Calculated properties

a single Mo adatom at a B step (with a triangular microfacet) of Zr(0001); r2SCAN+rVV10 (remark: this method missed its lab check on metal adatoms; the adatom is metastable, as it's lower once it enters or rearranges the surface; the slab's magnetism may be an artefact); atomic adsorption energy at the ascending step edge, relative to the free atom (negative if bound): -5.015 eV